{"formula": "Al4TeSe2S", "sg": "P3m1", "case": "+1.6% uniaxial strain along [1-100], other dimensions held", "xc": "DFT-LDA", "hole mass (harmonic mean over directions) [m_e]": 0.305}
{"formula": "hexagonal LiPbSn", "sg": "P63/mmc, No. 194", "xc": "GGA-PBEsol", "volume [Å³/atom]": 25.6}
{"formula": "HfPtSi", "sg": "Pnma", "case": "-3% uniaxial strain along [001]", "xc": "PET-OMat-S+D3(BJ) (machine-learned potential)", "energy relative to the unstrained cell [meV/atom]": 14.35, "uniaxial stress, positive in tension [GPa]": -9.852}
{"formula": "scheelite HfGeO4", "case": "external pressure of 5 GPa", "xc": "LAK", "electron effective mass [m_e]": 0.80}
{"formula": "monoclinic TiGeSi", "sg": "C2/c, No. 15", "case": "+0.8% isotropic strain within the (001) plane", "xc": "PET-MAD-S 1.6 (machine-learned potential)", "energy relative to the unstrained cell [meV/atom]": 1.254, "mean in-plane stress, positive in tension [GPa]": 1.632}
{"formula": "monoclinic HfO2", "experiment": "band gap = 5.8 eV (monoclinic)", "xc": "HSE", "calculated band gap [eV]": 5.58}
{"formula": "TlGaF4", "sg": "I-4m2", "xc": "r²SCAN", "elastic constant C13 [GPa]": 21.31, "elastic constant C33 [GPa]": 34.09, "elastic constant C44 [GPa]": 10.85, "Poisson's ratio (Hill average)": 0.336, "longitudinal speed of sound in a polycrystal [km/s]": 2.692, "transverse speed of sound in a polycrystal [km/s]": 1.339}
{"formula": "trigonal WCrS2Se2", "sg": "P3m1, No. 156", "case": "+2.25% shear deformation between [11-20] and [0001]", "xc": "DFT-LDA", "remark": "doubtful: the gap is so narrow that the bands may be crossed or inverted", "calculated smallest direct gap [eV]": 0.514}